First-principles data

Formula, System, Functional, Remark, Result
gaseous GeCl(OMe), name: chloro(methoxo)germanium, binary-encounter-Bethe (BEB) theory on G0W0 levels//ωB97X-D3(BJ), not checked against measurements, "electron-impact ionization rate constant (Maxwellian EEDF, T_e = 2 eV) 2.7e-16 m³/s; electron-impact ionization rate constant (Maxwellian EEDF, T_e = 3 eV) 2.4e-15 m³/s; electron-impact ionization rate constant (Maxwellian EEDF, T_e = 5 eV) 1.6e-14 m³/s; electron-impact ionization rate constant (Maxwellian EEDF, T_e = 10 eV) 8.3e-14 m³/s"
gaseous MoO(NH2)2, name: diamidooxomolybdenum, binary-encounter-Bethe (BEB) theory on G0W0 levels//ωB97X-D3(BJ), not checked against measurements; a ground state's spin is unsure, "electron-impact ionization rate constant (Maxwellian EEDF, T_e = 2 eV) 9.6e-16 m³/s; electron-impact ionization rate constant (Maxwellian EEDF, T_e = 3 eV) 5e-15 m³/s; electron-impact ionization rate constant (Maxwellian EEDF, T_e = 5 eV) 2.4e-14 m³/s; electron-impact ionization rate constant (Maxwellian EEDF, T_e = 10 eV) 1e-13 m³/s"
gaseous Co(CO)2(NO)(N2), name: dicarbonyl(dinitrogen)(nitrosyl)cobalt, binary-encounter-Bethe (BEB) theory on G0W0 levels//ωB97X-D3(BJ), not checked against measurements; spin-contaminated, "electron-impact ionization rate constant (Maxwellian EEDF, T_e = 2 eV) 4.7e-16 m³/s; electron-impact ionization rate constant (Maxwellian EEDF, T_e = 3 eV) 3e-15 m³/s; electron-impact ionization rate constant (Maxwellian EEDF, T_e = 5 eV) 1.7e-14 m³/s; electron-impact ionization rate constant (Maxwellian EEDF, T_e = 10 eV) 9.1e-14 m³/s"
gaseous TiEt4, name: tetraethyltitanium, binary-encounter-Bethe (BEB) theory on G0W0 levels//ωB97X-D3(BJ), not checked against measurements, "electron-impact ionization rate constant (Maxwellian EEDF, T_e = 2 eV) 9.8e-16 m³/s; electron-impact ionization rate constant (Maxwellian EEDF, T_e = 3 eV) 7.2e-15 m³/s; electron-impact ionization rate constant (Maxwellian EEDF, T_e = 5 eV) 4.4e-14 m³/s; electron-impact ionization rate constant (Maxwellian EEDF, T_e = 10 eV) 2.2e-13 m³/s"
gaseous InO2, name: indium dioxide, binary-encounter-Bethe (BEB) theory on Hartree-Fock orbitals with an ωB97M-V threshold, not checked against measurements, "electron-impact ionization rate constant (Maxwellian EEDF, T_e = 2 eV) 1.8e-16 m³/s; electron-impact ionization rate constant (Maxwellian EEDF, T_e = 3 eV) 1.4e-15 m³/s; electron-impact ionization rate constant (Maxwellian EEDF, T_e = 5 eV) 8.7e-15 m³/s; electron-impact ionization rate constant (Maxwellian EEDF, T_e = 10 eV) 4.4e-14 m³/s"
gaseous Ru(PhEt)(chd), "name: (1,3-cyclohexadiene)(ethylbenzene)ruthenium", binary-encounter-Bethe (BEB) theory on G0W0 levels//ωB97X-D3(BJ), not checked against measurements, "electron-impact ionization rate constant (Maxwellian EEDF, T_e = 2 eV) 3.1e-15 m³/s; electron-impact ionization rate constant (Maxwellian EEDF, T_e = 3 eV) 1.7e-14 m³/s; electron-impact ionization rate constant (Maxwellian EEDF, T_e = 5 eV) 8.2e-14 m³/s; electron-impact ionization rate constant (Maxwellian EEDF, T_e = 10 eV) 3.6e-13 m³/s"
gaseous Se(NCO)2, name: bis(isocyanato)selenium, binary-encounter-Bethe (BEB) theory on G0W0 levels//ωB97X-D3(BJ), not checked against measurements, "electron-impact ionization rate constant (Maxwellian EEDF, T_e = 2 eV) 2.8e-16 m³/s; electron-impact ionization rate constant (Maxwellian EEDF, T_e = 3 eV) 2.2e-15 m³/s; electron-impact ionization rate constant (Maxwellian EEDF, T_e = 5 eV) 1.5e-14 m³/s; electron-impact ionization rate constant (Maxwellian EEDF, T_e = 10 eV) 8e-14 m³/s"
gaseous Ni(CO)2(NH3), name: amminedicarbonylnickel, binary-encounter-Bethe (BEB) theory on G0W0 levels//ωB97X-D3(BJ), not checked against measurements, "electron-impact ionization rate constant (Maxwellian EEDF, T_e = 2 eV) 9e-16 m³/s; electron-impact ionization rate constant (Maxwellian EEDF, T_e = 3 eV) 4.6e-15 m³/s; electron-impact ionization rate constant (Maxwellian EEDF, T_e = 5 eV) 2.1e-14 m³/s; electron-impact ionization rate constant (Maxwellian EEDF, T_e = 10 eV) 9.6e-14 m³/s"
gaseous InMe2(OMe), name: methoxodimethylindium, binary-encounter-Bethe (BEB) theory on G0W0 levels//ωB97X-D3(BJ), not checked against measurements, "electron-impact ionization rate constant (Maxwellian EEDF, T_e = 2 eV) 4.3e-16 m³/s; electron-impact ionization rate constant (Maxwellian EEDF, T_e = 3 eV) 3.4e-15 m³/s; electron-impact ionization rate constant (Maxwellian EEDF, T_e = 5 eV) 2.1e-14 m³/s; electron-impact ionization rate constant (Maxwellian EEDF, T_e = 10 eV) 1.1e-13 m³/s"
gaseous MoEtCl4, name: tetrachloro(ethyl)molybdenum, binary-encounter-Bethe (BEB) theory on Hartree-Fock orbitals with an ωB97M-V threshold, not checked against measurements, "electron-impact ionization rate constant (Maxwellian EEDF, T_e = 2 eV) 3.4e-16 m³/s; electron-impact ionization rate constant (Maxwellian EEDF, T_e = 3 eV) 3.3e-15 m³/s"
gaseous Y(OH)(OiPr)2, name: hydroxodiisopropoxoyttrium, binary-encounter-Bethe (BEB) theory on G0W0 levels//ωB97X-D3(BJ), not checked against measurements, "electron-impact ionization rate constant (Maxwellian EEDF, T_e = 2 eV) 6.6e-16 m³/s; electron-impact ionization rate constant (Maxwellian EEDF, T_e = 3 eV) 5.5e-15 m³/s; electron-impact ionization rate constant (Maxwellian EEDF, T_e = 5 eV) 3.6e-14 m³/s; electron-impact ionization rate constant (Maxwellian EEDF, T_e = 10 eV) 1.9e-13 m³/s"
gaseous NH, name: imidogen, binary-encounter-Bethe (BEB) theory on G0W0 levels//ωB97X-D3(BJ), not checked against measurements, "electron-impact ionization rate constant (Maxwellian EEDF, T_e = 2 eV) 1.6e-17 m³/s; electron-impact ionization rate constant (Maxwellian EEDF, T_e = 3 eV) 2.1e-16 m³/s; electron-impact ionization rate constant (Maxwellian EEDF, T_e = 5 eV) 1.9e-15 m³/s; electron-impact ionization rate constant (Maxwellian EEDF, T_e = 10 eV) 1.2e-14 m³/s"
gaseous HfF(NMe2)2, name: bis(dimethylamido)fluorohafnium, binary-encounter-Bethe (BEB) theory on G0W0 levels//ωB97X-D3(BJ), not checked against measurements, "electron-impact ionization rate constant (Maxwellian EEDF, T_e = 2 eV) 1.7e-15 m³/s; electron-impact ionization rate constant (Maxwellian EEDF, T_e = 3 eV) 8.3e-15 m³/s; electron-impact ionization rate constant (Maxwellian EEDF, T_e = 5 eV) 4e-14 m³/s; electron-impact ionization rate constant (Maxwellian EEDF, T_e = 10 eV) 1.8e-13 m³/s"
gaseous HfCp(NH2)3, name: triamido(cyclopentadienyl)hafnium, binary-encounter-Bethe (BEB) theory on G0W0 levels//ωB97X-D3(BJ), not checked against measurements, "electron-impact ionization rate constant (Maxwellian EEDF, T_e = 2 eV) 1.2e-15 m³/s; electron-impact ionization rate constant (Maxwellian EEDF, T_e = 3 eV) 7.8e-15 m³/s; electron-impact ionization rate constant (Maxwellian EEDF, T_e = 5 eV) 4.3e-14 m³/s; electron-impact ionization rate constant (Maxwellian EEDF, T_e = 10 eV) 2e-13 m³/s"
gaseous Al(NMe3), name: (trimethylamine)aluminium, binary-encounter-Bethe (BEB) theory on G0W0 levels//ωB97X-D3(BJ), not checked against measurements, "electron-impact ionization rate constant (Maxwellian EEDF, T_e = 2 eV) 5.7e-15 m³/s; electron-impact ionization rate constant (Maxwellian EEDF, T_e = 3 eV) 1.8e-14 m³/s; electron-impact ionization rate constant (Maxwellian EEDF, T_e = 5 eV) 5.6e-14 m³/s; electron-impact ionization rate constant (Maxwellian EEDF, T_e = 10 eV) 1.7e-13 m³/s"